Calculated properties

r²SCAN predicts that cubic HfS (F-43m) has a theoretical electronic band gap of 0.00 eV.